Computed values

| formula | case | theory | remark | result |
|---|---|---|---|---|
| transfer of one hydrogen atom from CH3OH* to the surface, leaving CH3O*, on Ru(0001) initially covered with 1.9 EtCp groups/nm² | periodic surface cell of 1.59 square nanometres | harmonic transition-state theory on optB88-vdW//rev-vdW-DF2 | the same calculation in rev-vdW-DF2 missed its lab check on clean surfaces' barriers; any barrier to entering the layer is left out | decadic logarithm of the reactive sticking coefficient at 300 °C in the absence of blocking by the layer -2.3 |
| loss of one H atom from adsorbed N₂H₄ to the Mo(110) surface, leaving NH₂NH* and H*, at a NH precoverage of 7.1 per nm² | supercell area of 1.12 nm² | harmonic transition-state theory on RPBE//rev-vdW-DF2 | the layer has a lower arrangement that the search missed; the layer rearranges into a higher form than its reference, and a lower one may exist; the search may have missed a lower arrangement of the layer; any barrier to entering the layer is left out | decadic logarithm of the reactive sticking coefficient at 300 °C in the absence of blocking by the layer -8.6 |
| AlHF2* → AlHF* + F* on Ir(111) | - | harmonic transition-state theory on optB88-vdW//rev-vdW-DF2 | the same calculation in rev-vdW-DF2 missed its lab check on barriers; the barrier may be too low, as DFT didn't follow the whole path; the barrier may be far too high, as the path may not begin at the reactant's lowest pose | log10 of the fraction of gas-phase collisions with the surface that lead to reaction at 300 °C -4.1 |
| conversion of one adsorbed C2H2 to 2 adsorbed CH species on the rhodium (111) surface precovered by CHC at an areal density of 3.0 per nm² | periodic surface cell of 1.01 square nanometres | harmonic transition-state theory on rev-vdW-DF2 | this method missed its lab check on clean surfaces' barriers; any barrier to entering the layer is left out | decadic logarithm of the reactive sticking coefficient at 300 °C in the absence of blocking by the layer 0.0 |
| SiH3CH3* dissociation into SiH2CH3* and H* on the Si-terminated (112) surface of tetragonal MoSi2 with 14.5 preadsorbed F atoms per nm² | periodic surface cell of 1.24 square nanometres | harmonic transition-state theory on RPBE//rev-vdW-DF2 | the layer has a lower arrangement that the search missed; the surface itself rearranges; the layer rearranges into a higher form than its reference, and a lower one may exist; may include a further rebuilding of the surface | decadic logarithm of the reactive sticking coefficient at 300 °C in the absence of blocking by the layer -18.0 |
| dissociation of adsorbed Ni(CO)4 into adsorbed Ni(CO)3 and CO on mixed Al/Ni-terminated NiAl(110) precovered with 12.8 aluminum atoms per nm² | periodic surface cell of 0.94 square nanometres | harmonic transition-state theory on r2SCAN+rVV10//rev-vdW-DF2 | the same calculation in rev-vdW-DF2 missed its lab check on clean surfaces' barriers; the saddle has no imaginary mode on a rigid slab; the surface itself rearranges; may be too fast, as any rise to the separated fragments isn't counted | log10 of the fraction of gas-phase collisions with the surface that lead to reaction at 300 °C -5.4 |
| reaction Al(iPr-amd)I2* → Al(iPr-amd)I* + I* on Al/Co-terminated CoAl(110) | iPr-amd: N,N'-diisopropylacetamidinate | harmonic transition-state theory on optB88-vdW//rev-vdW-DF2 | the same calculation in rev-vdW-DF2 missed its lab check on barriers; the program warned about an electronic state | log10 of the fraction of gas-phase collisions with the surface that lead to reaction at 300 °C 0.0 |
| TiBr4* dissociation into TiBr3* and Br* on Si-terminated C54 TiSi2(111) with 8.8 Si adatoms per nm² | periodic surface cell of 1.36 square nanometres | harmonic transition-state theory on RPBE//rev-vdW-DF2 | may be too fast, as any rise to the separated fragments isn't counted | log10 of the fraction of gas-phase collisions with the surface that lead to reaction at 300 °C -11.9 |
| reaction Ti(CH3CH(CH3)O)4* → Ti(CH3CH(CH3)O)3(CH3C(CH3)O)* + H* on Al-terminated Al3Ti(110) precovered with 5.9 CH3 per nm² | periodic surface cell of 1.87 square nanometres | harmonic transition-state theory on RPBE//rev-vdW-DF2 | the barrier may be too low, as DFT didn't follow the whole path; may be too fast, as any rise to the separated fragments isn't counted | decadic logarithm of the reactive sticking coefficient at 300 °C in the absence of blocking by the layer -67.5 |